Relaxed structures from a DFT study of interstitial N at the threading screw (c-type) dislocation in GaN (P63mc)

They can include metastable forms and reference structures, such as a clean host or a free molecule. Learned potentials proposed many of the starting structures, and made any amorphous part.

The defect in the dipole's cell (Ga336N337, charge +1), relaxed in r2SCAN:
673
Lattice="17.5781 -19.2567 2.5678 20.6375 19.2567 -2.5087 0 0 10.3674" pbc="T T T"
N 15.391 13.292 -1.375
N 16.966 10.534 -1.332
N 23.312 10.567 -1.306
N 24.901 13.327 -1.292
N 20.139 10.553 -1.241
N 18.556 13.308 -1.18
N 21.729 13.323 -1.158
N 23.306 16.09 -0.987
Ga 13.744 8.698 -0.912
Ga 26.517 8.729 -0.892
N 20.137 16.078 -0.938
Ga 15.348 11.442 -0.789
Ga 15.335 5.951 -0.658
Ga 24.898 6.005 -0.687
Ga 16.936 8.701 -0.68
Ga 23.32 8.735 -0.671
Ga 24.927 11.476 -0.734
Ga 20.129 8.719 -0.598
Ga 18.539 11.455 -0.612
Ga 21.732 11.471 -0.595
Ga 16.95 14.194 -0.556
Ga 18.528 5.966 -0.511
Ga 21.716 5.984 -0.518
Ga 20.139 14.208 -0.452
Ga 23.33 14.22 -0.507
Ga 23.292 3.251 -0.357
N 4.257 3.245 -0.25
Ga 16.938 3.215 -0.33
Ga 20.12 3.229 -0.284
Ga 18.55 16.948 -0.224
Ga 21.725 16.962 -0.218
Ga 12.193 0.461 0.018
Ga 15.372 0.466 -0.012
Ga 18.547 0.471 -0.001
Ga 21.706 0.486 0.003
N 32.807 3.198 0.027
N 7.5 3.235 0.057
N 9.266 0.39 0.232
Ga 2.645 2.291 0.234
Ga 23.364 -2.264 0.375
Ga 5.835 2.289 0.353
Ga 34.473 2.261 0.402
N 28.247 -3.174 0.52
Ga 13.819 -2.286 0.477
N 31.222 5.949 0.477
N 9.052 5.958 0.502
Ga 26.548 -2.23 0.616
Ga 31.252 2.244 0.705
N 29.552 3.184 0.676
N 10.617 8.714 0.699
N 29.655 8.723 0.733
Ga 24.969 -5.018 0.786
N 8.949 -3.15 0.773
N 10.739 3.219 0.806
N 7.432 -5.93 0.917
Ga 12.24 -5.027 0.904
Ga 10.633 -2.246 0.935
Ga 9.052 2.387 0.872
Ga 7.396 5.036 0.872
Ga 32.872 5.016 0.856
N 28.053 5.964 0.926
N 12.217 5.952 0.973
N 13.786 8.707 1.044
Ga 10.649 -7.775 1.138
Ga 26.562 -7.784 1.087
N 26.482 8.732 1.064
Ga 28.138 -5.018 1.206
N 31.415 -3.198 1.19
Ga 8.984 7.784 1.152
N 15.384 11.453 1.164
N 24.899 11.497 1.222
N 5.821 -3.167 1.315
N 26.387 3.252 1.305
Ga 29.699 5.022 1.316
N 15.362 5.927 1.299
N 24.867 5.987 1.266
N 16.955 8.695 1.274
N 23.299 8.734 1.282
N 18.549 11.467 1.341
Ga 9.064 -4.988 1.36
N 13.791 3.141 1.437
Ga 10.58 5.027 1.391
N 18.536 5.94 1.444
N 21.708 5.958 1.436
N 20.127 8.713 1.355
N 21.721 11.485 1.358
N 16.977 14.223 1.397
N 23.312 14.252 1.448
Ga 7.479 -7.774 1.495
Ga 29.735 -7.794 1.456
N 34.55 -3.187 1.539
Ga 12.159 7.79 1.54
Ga 28.111 7.807 1.541
N 20.14 14.237 1.502
Ga 29.76 -2.351 1.568
N 27.896 0.42 1.62
N 16.956 3.17 1.627
N 23.285 3.199 1.599
Ga 31.343 -5.069 1.706
N 7.169 -0.373 1.661
N 20.126 3.187 1.671
Ga 13.751 10.541 1.656
Ga 26.523 10.568 1.713
N 18.557 16.991 1.73
N 21.723 17.002 1.737
Ga 5.882 -5.033 1.783
N 4.18 -0.392 1.807
Ga 27.985 2.402 1.82
Ga 26.487 5.109 1.808
Ga 15.339 7.786 1.842
Ga 24.914 7.834 1.843
Ga 7.403 -2.254 1.887
N 1.055 -0.413 1.859
N 30.03 -0.396 1.862
N 33.023 -0.404 1.892
N 36.134 -0.423 1.933
N 15.401 0.396 1.943
N 24.887 0.431 1.931
Ga 13.743 5.03 1.868
Ga 16.946 10.531 1.899
Ga 23.329 10.569 1.926
Ga 15.366 13.263 1.857
Ga 24.934 13.318 1.936
N 12.245 0.292 1.973
N 18.565 0.421 1.954
N 21.73 0.432 1.96
Ga 18.535 7.795 1.997
Ga 21.726 7.814 1.997
Ga 20.137 10.55 1.99
N 29.184 0.481 2.114
Ga 12.222 2.22 2.052
Ga 16.936 5.045 2.096
Ga 23.311 5.076 2.074
Ga 18.549 13.284 2.051
Ga 21.739 13.304 2.073
Ga 4.262 -2.28 2.189
Ga 32.959 -2.311 2.185
N 2.633 2.353 2.19
Ga 20.126 5.058 2.157
Ga 23.334 16.056 2.241
N 15.405 -16.031 2.316
N 18.62 -16.02 2.255
N 17.005 -2.339 2.273
N 20.193 -2.326 2.255
N 23.39 -2.321 2.335
Ga 8.809 0.345 2.306
Ga 15.367 2.289 2.314
Ga 24.877 2.336 2.266
N 5.813 2.382 2.302
Ga 20.143 16.038 2.291
N 13.83 -2.364 2.429
Ga 18.541 2.302 2.392
Ga 21.714 2.316 2.386
N 34.479 2.337 2.361
N 17.005 -13.29 2.506
N 20.216 -13.282 2.511
N 18.606 -5.074 2.481
N 21.804 -5.064 2.532
N 18.608 -10.549 2.606
N 17.007 -7.817 2.628
N 20.21 -7.808 2.615
N 15.412 -5.085 2.58
N 26.605 -2.334 2.592
Ga 2.626 0.464 2.593
Ga 5.729 0.476 2.584
N 13.79 -13.3 2.659
N 23.429 -13.283 2.691
N 15.401 -10.558 2.684
N 21.816 -10.543 2.684
N 25.001 -5.052 2.742
Ga 13.836 -0.461 2.749
Ga 16.986 -0.455 2.695
Ga 20.148 -0.446 2.696
Ga 23.301 -0.431 2.718
Ga 34.588 0.44 2.708
Ga 37.706 0.455 2.677
N 31.299 2.359 2.669
Ga 17.031 -16.972 2.809
N 13.808 -7.823 2.792
N 23.411 -7.799 2.756
Ga 26.398 -0.447 2.755
Ga 31.616 0.499 2.813
N 8.968 2.272 2.827
N 7.425 5.065 2.826
N 32.855 5.074 2.811
N 12.195 -10.549 2.909
N 25.017 -10.542 2.918
N 12.229 -5.096 2.856
N 10.677 -2.424 2.895
N 26.603 -7.782 3.043
Ga 18.601 -3.205 2.973
Ga 21.78 -3.193 3.009
Ga 4.214 3.217 2.977
Ga 15.424 -14.227 3.131
Ga 18.614 -14.219 3.062
Ga 21.799 -14.216 3.147
N 10.608 -7.778 3.095
Ga 15.434 -3.215 3.062
Ga 10.716 -0.537 3.105
N 9.031 7.773 3.11
Ga 17.017 -11.472 3.238
Ga 20.203 -11.464 3.24
Ga 17.02 -5.965 3.2
Ga 20.199 -5.954 3.18
N 28.201 -5.024 3.164
Ga 24.966 -3.178 3.186
Ga 32.915 3.205 3.238
Ga 15.427 -8.724 3.34
Ga 18.61 -8.714 3.255
Ga 21.793 -8.707 3.323
Ga 23.379 -5.945 3.312
N 9.011 -4.995 3.321
Ga 7.383 3.183 3.27
N 29.64 5.008 3.273
Ga 13.827 -11.474 3.389
Ga 23.386 -11.463 3.403
N 29.781 -7.783 3.413
Ga 13.848 -5.98 3.38
Ga 12.298 -3.245 3.36
N 10.625 4.975 3.353
Ga 24.973 -8.705 3.541
N 7.434 -7.758 3.452
N 29.899 -2.361 3.533
N 12.201 7.758 3.498
N 28.069 7.786 3.497
Ga 12.236 -8.712 3.568
Ga 26.553 -5.939 3.615
N 13.787 10.535 3.611
Ga 10.647 -11.476 3.681
Ga 10.654 -5.939 3.723
N 31.403 -5.063 3.657
N 5.848 -4.982 3.742
Ga 28.174 -3.193 3.729
Ga 8.979 5.929 3.727
Ga 31.292 5.935 3.703
N 26.488 10.561 3.668
N 7.433 -2.172 3.846
N 27.929 2.303 3.759
N 13.79 4.989 3.826
N 26.447 5.063 3.761
N 15.371 7.768 3.798
N 24.888 7.814 3.797
N 15.379 13.305 3.809
Ga 9.063 -8.699 3.898
Ga 28.146 -8.708 3.876
Ga 29.655 3.171 3.854
N 18.546 7.784 3.95
Ga 10.569 8.702 3.927
N 16.963 10.54 3.852
N 20.137 10.556 3.943
N 23.311 10.568 3.879
N 24.899 13.327 3.892
Ga 9.081 -3.168 3.978
N 12.237 2.177 3.997
Ga 10.563 3.139 3.999
N 16.958 5.015 4.05
N 23.292 5.047 4.027
N 21.718 7.8 3.95
Ga 29.702 8.714 3.96
N 18.549 13.315 4.005
N 21.725 13.326 4.027
Ga 29.74 -5.96 4.052
Ga 7.481 -5.933 4.144
N 32.994 -2.272 4.137
N 4.262 -2.232 4.145
N 20.128 5.031 4.11
N 24.853 2.292 4.216
Ga 12.149 5.934 4.2
Ga 28.108 5.963 4.152
N 20.125 16.083 4.247
N 23.301 16.092 4.197
N 15.374 2.247 4.268
N 18.545 2.266 4.345
N 21.71 2.278 4.339
Ga 13.745 8.7 4.272
Ga 26.52 8.726 4.291
Ga 31.382 -3.285 4.415
Ga 15.344 11.451 4.394
Ga 5.903 -3.177 4.54
N 2.661 0.504 4.545
N 5.858 0.539 4.516
Ga 15.336 5.952 4.526
Ga 24.903 6.003 4.5
Ga 16.935 8.704 4.504
Ga 23.32 8.735 4.514
Ga 24.927 11.475 4.45
Ga 29.87 -0.677 4.557
N 16.966 -0.493 4.649
N 20.144 -0.483 4.649
N 37.701 0.494 4.631
Ga 26.472 3.282 4.554
Ga 20.128 8.72 4.586
Ga 18.536 11.459 4.572
Ga 21.73 11.472 4.589
Ga 16.941 14.203 4.628
N 13.77 -0.512 4.705
N 23.3 -0.476 4.67
N 26.406 -0.453 4.692
N 31.415 0.416 4.728
N 34.543 0.484 4.665
Ga 13.735 3.201 4.66
Ga 18.529 5.967 4.673
Ga 21.717 5.985 4.666
Ga 20.134 14.211 4.732
Ga 23.328 14.221 4.677
N 17.027 -16.917 4.766
Ga 34.541 -3.242 4.767
Ga 27.989 0.579 4.838
Ga 23.299 3.253 4.829
N 18.591 -3.229 4.928
Ga 7.513 -0.404 4.901
N 4.258 3.245 4.934
Ga 16.939 3.215 4.854
Ga 20.124 3.229 4.901
N 18.612 -14.171 5.016
N 15.386 -3.237 5.018
N 21.797 -3.221 4.966
Ga 4.272 -0.449 5.042
Ga 18.533 16.953 4.961
Ga 21.718 16.963 4.967
N 15.413 -14.179 5.086
N 21.807 -14.162 5.101
N 20.208 -5.963 5.134
N 25.011 -3.21 5.147
Ga 1.083 -0.463 5.091
N 10.464 -0.408 5.085
N 17.008 -11.441 5.191
N 20.211 -11.435 5.193
N 18.609 -8.703 5.208
N 17.001 -5.97 5.154
Ga 32.995 -0.529 5.151
Ga 36.133 -0.48 5.168
Ga 12.194 0.461 5.202
Ga 15.374 0.467 5.172
Ga 18.551 0.471 5.183
Ga 21.717 0.487 5.19
Ga 24.856 0.528 5.159
N 7.5 3.235 5.241
N 32.837 3.216 5.202
N 13.805 -11.447 5.343
N 15.403 -8.709 5.294
N 21.814 -8.7 5.277
N 13.792 -5.969 5.336
N 23.416 -5.958 5.268
N 12.163 -3.211 5.324
N 23.413 -11.443 5.357
N 9.266 0.389 5.417
Ga 2.647 2.291 5.419
Ga 15.447 -16.053 5.542
Ga 18.621 -16.045 5.483
N 12.196 -8.711 5.524
N 25.016 -8.71 5.497
Ga 16.997 -2.286 5.502
Ga 20.181 -2.279 5.484
Ga 5.836 2.289 5.537
N 10.606 -11.476 5.638
N 26.617 -5.949 5.573
Ga 23.366 -2.261 5.562
Ga 34.488 2.267 5.588
Ga 17.021 -13.298 5.735
Ga 20.202 -13.291 5.741
N 10.589 -5.942 5.682
Ga 18.603 -5.036 5.711
N 28.249 -3.169 5.687
Ga 13.819 -2.286 5.661
N 31.23 5.949 5.663
N 9.053 5.956 5.686
Ga 18.609 -10.543 5.836
N 28.196 -8.72 5.834
Ga 20.201 -7.787 5.846
Ga 15.42 -5.042 5.81
Ga 21.789 -5.029 5.761
Ga 26.552 -2.25 5.804
N 29.592 3.178 5.816
Ga 13.841 -13.3 5.885
Ga 23.381 -13.297 5.918
Ga 15.425 -10.548 5.914
Ga 21.794 -10.54 5.913
N 9.019 -8.707 5.855
Ga 17.015 -7.793 5.858
Ga 31.291 2.278 5.875
N 10.618 8.711 5.883
N 29.656 8.721 5.916
Ga 13.829 -7.796 6.023
Ga 23.386 -7.784 5.986
N 29.787 -5.948 6.008
Ga 24.969 -5.017 5.972
N 8.948 -3.15 5.957
N 10.739 3.218 5.99
Ga 32.884 5.023 6.044
Ga 12.237 -10.551 6.136
Ga 24.978 -10.55 6.146
N 7.431 -5.93 6.101
Ga 12.24 -5.027 6.088
Ga 10.633 -2.246 6.119
Ga 9.053 2.386 6.055
Ga 7.396 5.035 6.056
N 28.066 5.952 6.108
N 12.218 5.95 6.157
N 13.788 8.703 6.227
N 26.485 8.725 6.247
Ga 10.649 -7.775 6.322
Ga 26.563 -7.782 6.27
Ga 8.984 7.782 6.335
N 15.388 11.445 6.347
Ga 28.141 -5.007 6.385
N 31.37 -3.163 6.361
N 24.901 11.493 6.405
Ga 9.064 -4.988 6.544
N 5.819 -3.167 6.499
N 26.486 3.174 6.507
Ga 29.709 5.004 6.49
N 15.364 5.925 6.483
N 24.892 5.959 6.453
N 16.958 8.691 6.457
N 20.132 8.709 6.539
N 23.307 8.724 6.467
N 18.552 11.465 6.525
N 21.724 11.481 6.541
Ga 29.735 -7.791 6.64
N 13.793 3.14 6.62
Ga 10.58 5.026 6.575
N 18.541 5.937 6.627
N 21.718 5.951 6.62
N 16.98 14.223 6.581
N 23.314 14.251 6.631
Ga 7.479 -7.774 6.679
N 34.526 -3.172 6.724
Ga 12.159 7.789 6.724
Ga 28.114 7.797 6.722
N 20.142 14.236 6.685
Ga 29.715 -2.26 6.795
N 7.166 -0.373 6.845
N 16.961 3.168 6.811
N 23.315 3.187 6.784
Ga 13.754 10.536 6.839
Ga 31.327 -5.045 6.884
N 28.23 0.35 6.888
N 20.138 3.182 6.856
Ga 26.524 10.563 6.896
N 18.559 16.991 6.913
N 21.724 17.001 6.92
Ga 5.881 -5.033 6.967
N 1.039 -0.411 7.045
N 4.174 -0.391 6.991
Ga 28.121 2.295 7.003
Ga 26.518 5.063 6.985
Ga 15.341 7.784 7.026
Ga 24.924 7.816 7.025
Ga 15.374 13.253 7.038
Ga 7.402 -2.254 7.071
N 32.909 -0.392 7.104
N 36.09 -0.415 7.123
N 15.404 0.395 7.127
N 18.574 0.42 7.138
N 21.755 0.427 7.145
N 24.95 0.414 7.114
Ga 13.745 5.029 7.052
Ga 16.95 10.526 7.082
Ga 23.333 10.562 7.108
Ga 24.934 13.316 7.12
N 29.525 -0.289 7.154
N 12.246 0.291 7.156
Ga 12.224 2.22 7.236
Ga 18.538 7.792 7.181
Ga 21.731 7.808 7.181
Ga 20.14 10.547 7.174
Ga 18.551 13.283 7.234
Ga 16.939 5.043 7.279
Ga 20.132 5.054 7.341
Ga 23.323 5.065 7.258
Ga 21.741 13.301 7.256
N 18.624 -16.019 7.438
Ga 4.259 -2.28 7.373
N 20.199 -2.327 7.439
Ga 32.917 -2.312 7.376
Ga 24.918 2.317 7.444
N 2.628 2.353 7.374
Ga 23.335 16.055 7.424
N 15.416 -16.027 7.499
N 17.008 -2.338 7.456
N 23.403 -2.323 7.52
Ga 8.807 0.344 7.491
Ga 15.37 2.288 7.498
N 34.454 2.339 7.546
N 5.811 2.382 7.485
Ga 20.145 16.038 7.474
N 13.831 -2.364 7.612
Ga 18.547 2.301 7.575
Ga 21.731 2.312 7.569
N 17.008 -13.288 7.689
N 20.218 -13.281 7.695
N 18.607 -5.073 7.664
N 21.806 -5.063 7.715
N 13.797 -13.294 7.842
N 18.609 -10.548 7.79
N 17.008 -7.816 7.811
N 20.21 -7.806 7.799
N 15.413 -5.084 7.763
N 26.638 -2.356 7.778
Ga 2.617 0.464 7.777
Ga 5.726 0.476 7.768
N 23.429 -13.283 7.875
N 15.403 -10.556 7.868
N 21.817 -10.543 7.868
N 23.412 -7.798 7.94
N 25.004 -5.05 7.927
Ga 13.838 -0.462 7.932
Ga 16.992 -0.455 7.878
Ga 20.162 -0.446 7.878
Ga 23.341 -0.433 7.901
Ga 26.53 -0.446 7.892
Ga 34.521 0.444 7.9
Ga 31.403 0.531 7.907
Ga 37.681 0.454 7.862
N 31.24 2.401 7.851
Ga 17.037 -16.971 7.995
N 13.808 -7.823 7.976
N 12.229 -5.096 8.04
N 8.967 2.272 8.011
N 7.424 5.064 8.009
N 32.849 5.068 8
N 12.197 -10.548 8.093
N 25.017 -10.544 8.101
N 10.677 -2.424 8.078
Ga 18.616 -14.218 8.246
N 26.601 -7.791 8.226
Ga 15.436 -3.214 8.245
Ga 18.604 -3.204 8.157
Ga 21.788 -3.191 8.193
Ga 4.211 3.216 8.16
Ga 15.429 -14.224 8.316
Ga 21.799 -14.216 8.331
N 10.608 -7.779 8.279
N 28.201 -5.053 8.347
Ga 10.716 -0.537 8.288
N 9.03 7.773 8.293
Ga 17.019 -11.47 8.422
Ga 20.204 -11.463 8.424
Ga 18.611 -8.713 8.439
Ga 17.021 -5.964 8.384
Ga 20.2 -5.953 8.363
Ga 24.983 -3.171 8.373
Ga 32.885 3.195 8.434
Ga 15.428 -8.723 8.524
Ga 21.794 -8.706 8.507
Ga 23.381 -5.943 8.495
N 9.011 -4.995 8.505
Ga 12.299 -3.245 8.544
Ga 7.381 3.183 8.454
N 10.624 4.974 8.537
N 29.627 5.017 8.457
Ga 13.83 -11.471 8.573
Ga 23.385 -11.464 8.587
N 7.434 -7.76 8.636
N 29.783 -7.792 8.597
Ga 13.849 -5.98 8.564
Ga 24.971 -8.708 8.724
N 29.922 -2.458 8.731
N 12.2 7.757 8.682
N 28.066 7.791 8.68
Ga 12.236 -8.712 8.752
Ga 26.55 -5.95 8.797
N 31.414 -5.08 8.836
N 13.788 10.533 8.795
Ga 10.649 -11.476 8.864
Ga 10.654 -5.939 8.907
N 5.848 -4.983 8.925
Ga 28.18 -3.236 8.922
N 26.443 5.062 8.937
Ga 8.978 5.929 8.911
Ga 31.286 5.937 8.885
N 26.488 10.562 8.851
N 7.433 -2.172 9.03
N 27.921 2.284 8.964
N 13.789 4.988 9.009
N 15.371 7.767 8.981
N 24.887 7.813 8.978
Ga 9.063 -8.701 9.082
Ga 28.146 -8.712 9.06
Ga 29.613 3.21 9.089
N 18.547 7.782 9.133
N 21.718 7.799 9.133
Ga 10.569 8.701 9.111
Ga 29.701 8.715 9.143
Ga 29.748 -5.97 9.234
Ga 9.082 -3.169 9.161
N 12.236 2.177 9.181
Ga 10.562 3.139 9.182
N 16.957 5.014 9.233
N 23.29 5.044 9.21
Ga 7.481 -5.934 9.328
N 32.995 -2.278 9.322
N 4.263 -2.233 9.329
Ga 29.732 -0.667 9.343
N 20.127 5.03 9.294
Ga 28.097 5.974 9.336
N 24.841 2.283 9.394
Ga 12.148 5.934 9.384
N 15.372 2.247 9.451
N 18.542 2.265 9.528
N 21.704 2.276 9.521
Ga 31.404 -3.311 9.613
Ga 5.904 -3.178 9.724
N 2.659 0.504 9.728
N 5.857 0.539 9.7
Ga 26.448 3.288 9.721
N 16.963 -0.494 9.832
N 20.136 -0.485 9.831
N 26.349 -0.487 9.844
N 34.52 0.482 9.845
N 37.693 0.493 9.813
Ga 13.733 3.201 9.843
N 13.769 -0.512 9.888
N 23.281 -0.481 9.852
N 31.32 0.386 9.872
N 17.016 -16.917 9.951
Ga 34.545 -3.24 9.95
Ga 27.928 0.541 9.977
N 18.59 -3.23 10.111
N 21.795 -3.224 10.15
Ga 7.512 -0.403 10.084
N 18.609 -14.173 10.2
N 15.386 -3.237 10.202
Ga 4.271 -0.449 10.225
N 15.409 -14.183 10.271
N 21.806 -14.163 10.284
N 17 -5.971 10.338
N 20.207 -5.964 10.317
N 25.013 -3.214 10.334
Ga 1.078 -0.462 10.272
Ga 32.934 -0.511 10.292
Ga 36.117 -0.478 10.345
N 10.464 -0.408 10.268
Ga 24.837 0.519 10.332
N 17.007 -11.444 10.375
N 20.21 -11.435 10.377
N 18.608 -8.704 10.392
N 13.803 -11.45 10.528
N 23.412 -11.444 10.541
N 15.402 -8.71 10.478
N 21.814 -8.701 10.46
N 13.792 -5.97 10.52
N 23.415 -5.96 10.452
N 12.163 -3.212 10.507
Ga 15.432 -16.058 10.727
Ga 18.614 -16.047 10.667
N 12.196 -8.711 10.708
N 25.015 -8.711 10.681
Ga 16.996 -2.286 10.685
Ga 20.18 -2.28 10.666
N 10.604 -11.475 10.821
N 26.616 -5.952 10.757
Ga 17.018 -13.301 10.919
Ga 20.2 -13.293 10.924
N 10.589 -5.942 10.866
Ga 18.602 -5.037 10.894
Ga 21.788 -5.03 10.944
Ga 18.608 -10.544 11.02
N 9.019 -8.707 11.038
N 28.195 -8.721 11.017
Ga 17.015 -7.794 11.042
Ga 20.2 -7.788 11.029
Ga 15.42 -5.042 10.994
Ga 13.836 -13.304 11.07
Ga 23.38 -13.298 11.101
Ga 15.423 -10.55 11.098
Ga 21.793 -10.54 11.097
Ga 13.829 -7.797 11.206
Ga 23.385 -7.785 11.169
N 29.79 -5.95 11.193
Ga 12.236 -10.552 11.32
Ga 24.977 -10.55 11.33
